AgLaAsF, film with its surfaces parallel to the (100) planes, thickness ≈ 8 Å, indices referred to the ordered cell, H substituted for the outermost F | r2SCAN meta-GGA | near-Fermi-level density of states (DOS, window half-width ≈ 0.2 eV) 0.195 states/eV per atom